Calculated properties

Within r²SCAN, an O atom (bonded to 1 In, 1 Ga and 1 Zn; 2.45 Å from the defect) at an O vacancy holding two H (charge 0; as two H on metals; the missing O was bonded to 2 In and 2 Zn; nearest metals Zn at 1.8 Å, Zn at 2.0 Å, In at 2.2 Å, Ga at 3.4 Å and Ga at 3.5 Å) in amorphous InGaZnO4 (cooled at 270 K/ps) (remark: such values missed their lab check; a learned potential made the glass; includes a lasting rearrangement of the glass; the sign means little, as η is near 1) is found to have a ¹⁷O quadrupolar coupling constant C_Q of 4.18 MHz and an EFG asymmetry parameter η of 0.93.